{"compound": "reconstructed OH-terminated amorphous Al2O3 after substitution of OH by Cl at an areal density of 5.4 nm⁻²", "system": "recoil ejection of AlCl from the surface, kick along the outward normal to the group fragment of 1 Al and 1 Cl as a whole with ligands that it shared with its neighbours, which has 3 Al-O and 1 Cl-Al bonds to the surface and whose Al lies 3.80 Å below the highest atom, 1.11 nm² cell at 0 K, one trajectory after a recoil of 28.84 eV", "method": "r²SCAN molecular dynamics", "remark": "a learned potential made the glass", "kinetic energy of the fragment of 1 Al and 1 Cl along the normal (at 103.03 fs) [eV]": 8.46}